Computed values

According to DFT (PBEsol), WTi3C4 in P-6m2 has a formation energy per atom of -0.17 eV atom⁻¹.
According to HSE06 hybrid DFT, Hf3ZrCN3 in Pmm2 (remark: doubtful: it includes the strain energy of another functional's geometry) has a formation energy per atom of -1.65 eV atom⁻¹.
At the mBEEF level, ScAs3Se6 in R3m (remark: doubtful: it includes the strain energy of another functional's geometry) shows a formation energy per atom of -0.45 eV atom⁻¹.
At the r2SCAN meta-GGA level, ScRhPtIn in I-4m2 shows a formation energy per atom of -0.98 eV atom⁻¹.
At the r²SCAN-L level, Pb3CdSnS5 (lead cadmium tin sulfide) in R3m shows a formation energy per atom of -0.64 eV atom⁻¹.
At the r2SCAN meta-GGA level, AgRhS2 (silver rhodium sulfide) in P3m1 shows a formation energy per atom of -0.41 eV atom⁻¹.
At the DFT-LDA level, Sc2AlN3 in Immm shows a formation energy per atom of -2.02 eV atom⁻¹.
At the MACE-MPA-0 (machine-learned potential) level, VTa2Si2Ge in Cmmm shows a formation energy per atom of -0.18 eV atom⁻¹.
At the r²SCAN-L level, CaMgAuAl intermetallic in Cmc2_1 (remark: doubtful: it includes the strain energy of another functional's geometry) shows a formation energy per atom of -0.52 eV atom⁻¹.
At the DFT (PBEsol) level, HfMo3N4 (hafnium molybdenum nitride) in I4/mmm shows a formation energy per atom of -0.65 eV atom⁻¹.
At the HSE06 hybrid DFT level, Ba2MgMoO6 (barium magnesium molybdenum oxide) in Fm-3m shows a formation energy per atom of -2.72 eV atom⁻¹.
According to SOGGA, Cs2K2ZnP2 (cesium potassium zinc phosphide) in R-3m has a formation energy per atom of -0.30 eV atom⁻¹.
At the DFT (PBEsol) level, Mo2LaSi2C in P4/mmm shows a formation energy per atom of -0.55 eV atom⁻¹.
At the DFT-LDA level, In6Bi2SbTe2Se in Cm (remark: doubtful: it includes the strain energy of another functional's geometry) shows a formation energy per atom of -0.16 eV atom⁻¹.
According to r2SCAN meta-GGA, Sr2Ag3In intermetallic in Cm has a formation energy per atom of -0.35 eV atom⁻¹.
According to SevenNet-0 (machine-learned potential), RhSn2 in Fm-3m has a formation energy per atom of -0.43 eV atom⁻¹.
At the r2SCAN meta-GGA level, Cu2STe in P-4m2 shows a formation energy per atom of -0.20 eV atom⁻¹.
At the RPA@r²SCAN level, VWRhPt intermetallic in Pmmm (remark: doubtful: it includes the strain energy of another functional's geometry) shows a formation energy per atom of -0.37 eV atom⁻¹.
According to rVV10, Sn4Te5S in C2/m has a formation energy per atom of -0.24 eV atom⁻¹.
According to DFT (PBEsol), BaTiMnBi2O in Pmmm (remark: doubtful: it relaxed to a cell whose proportions differ from the given one's by over 8%) has a formation energy per atom of -0.99 eV atom⁻¹.
At the DFT (PBEsol) level, Au2Ag5 intermetallic in C2/m shows a formation energy per atom of -0.04 eV atom⁻¹.
At the DFT (PBEsol) level, CdZn3Be2Se2Te4 in C2 shows a formation energy per atom of -0.43 eV atom⁻¹.
According to DFT (PBEsol), RbNa2Sc3Se6 in Cm has a formation energy per atom of -1.56 eV atom⁻¹.
At the PET-OMAD-S (machine-learned potential) level, Ga6P5As in Pmm2 shows a formation energy per atom of -0.39 eV atom⁻¹.
At the TM level, SrPdZn2 intermetallic in R3m (remark: doubtful: it includes the strain energy of another functional's geometry) shows a formation energy per atom of -0.34 eV atom⁻¹.
At the MS2 level, WRu2Pd intermetallic in P4/mmm shows a formation energy per atom of -0.03 eV atom⁻¹.
According to PET-MAD-S 1.6 (machine-learned potential), AuZn4 intermetallic in I4/mmm has a formation energy per atom of -0.11 eV atom⁻¹.
According to SevenNet-l3i5 (machine-learned potential), AgB (silver boride) in P-3m1 has a formation energy per atom of 0.37 eV atom⁻¹.
At the r2SCAN meta-GGA level, TaMo3 intermetallic in P2/m shows a formation energy per atom of -0.10 eV atom⁻¹.
According to r2SCAN meta-GGA, Au5Cu intermetallic in P-62m has a formation energy per atom of 0.00 eV atom⁻¹.
At the vdW-DF-cx level, Sr3NbSn2O9 in P-3m1 (remark: doubtful: it includes the strain energy of another functional's geometry) shows a formation energy per atom of -2.55 eV atom⁻¹.
According to MS-B86bl, TaPt2 intermetallic in Cmcm has a formation energy per atom of -0.79 eV atom⁻¹.